According to N12, MgAc2O4 (space group I4/mmm) has an effective mass of electrons of 0.50 m₀.

According to rev-vdW-DF2, SrGaSiH (space group P3m1) (+2.4% biaxial strain in the (10-10) plane) has an effective mass of electrons of 0.26 m₀.

According to MS2, NaAlO2 (space group P63/mmc) has an effective mass of electrons of 0.36 m₀.

At the PBEsol level, K2Mg2SbBi (space group I-4m2) shows an effective mass of electrons of 0.10 m₀.

At the r2SCAN level, CdZn3O4 (space group Cm) shows an effective mass of electrons of 0.14 m₀.

According to MS-B86bl, Ba3ZnN2O (space group P4/mmm) has an effective mass of electrons of 0.56 m₀.

According to r2SCAN, Y2ZnSnO6 (space group C2/m) (same cell size and shape as Y2ZnPtO6) has an effective mass of electrons of 0.45 m₀.

At the r2SCAN level, Pb2AlNbO6 (space group Fm-3m) (+1.2% uniaxial strain along [110]) (remark: doubtful) shows an effective mass of electrons of 0.65 m₀.

At the PBEsol level, Rb4O8ICl3 (space group Imm2) (ε_[010] = -1%, uniaxial) shows an effective mass of electrons of 0.86 m₀.

According to N12, Ba2Bi2O5 (space group P21/c) has an effective mass of electrons of 0.63 m₀.

At the r²SCAN+D3(BJ) level, XeC2O4F2 (space group C2/m) (under an applied pressure of 3 GPa) shows an effective mass of electrons of 1.74 m₀.

According to mBJ, RbGaTe2 (space group Ama2) has an effective mass of electrons of 1.04 m₀.

At the r2SCAN level, In4AlP2Sb3 (space group C2) (+5.4% shear deformation between [001] and [010]) shows an effective mass of electrons of 0.05 m₀.

At the r2SCAN level, Hf3Si4C7 (space group R3m) (remark: doubtful) shows an effective mass of electrons of 0.65 m₀.

At the LDA level, Al6Si5 (space group R-3c) (+2% uniaxial strain along [0001]) shows an effective mass of electrons of 0.23 m₀.

According to rVV10, C8H8Br4 (space group P21/c) (biaxial ε∥ = +0.75%, (001) plane) (remark: doubtful) has an effective mass of electrons of 2.29 m₀.